- Ra2GdOsO6 (Fm-3m): r²SCAN average gadolinium spin moment with its induced spin polarisation included 6.97 Bohr magnetons, average osmium spin moment with its induced spin polarisation included 2.85 Bohr magnetons